Calculated properties

We ran rVV10 on InSbS3 [Cmc2_1] and found that its enthalpy of formation is -0.49 eV atom⁻¹.